Simulation summary

DFT-PBE predicts that neutral palladium on the arsenic site (Pd(As)) (next to 6 Mn and 3 Pd) in trigonal MnPdAs (manganese palladium arsenide) (P31m) (27-site supercell) has a mean outward shift of the defect site's first shell of neighbours of -0.015 Å and a largest shift of a host atom of 0.866 Å.

PBE+D3(BJ) predicts that a neutral selenium vacancy (V(Se)) (site 1 of 3) in trigonal InGa3TeSe3 (P3m1) (-2.4% biaxial strain in the (0001) plane of the ordered structure, 32-atom supercell) has a mean outward shift of the defect site's first shell of neighbours of -0.174 Å and a largest shift of a host atom of 0.176 Å.

DFT-PBEsol gives a neutral silver vacancy (V(Ag)) (site 1 of 4) in monoclinic ordered Ag2Se0.5Te0.5 (Pc) (24-site supercell) a mean outward shift of the defect site's first shell of neighbours of -0.092 Å and a largest shift of a host atom of 0.343 Å.

DFT-PBEsol gives a neutral arsenic vacancy (V(As)) (site 2 of 2) in trigonal NbMoAs2 (niobium molybdenum arsenide) (P-3m1) (32-site supercell) a mean outward shift of the defect site's first shell of neighbours of 0.032 Å and a largest shift of a host atom of 0.084 Å.